{"compound": "Hg4SeTe3", "space_group": "R3m", "system": "-4.5% equibiaxial strain in (0001)", "method": "DFT-PBEsol", "elastic strain energy [meV per atom]": 32.90, "mean in-plane stress σ∥ (positive = tensile) [GPa]": -3.552}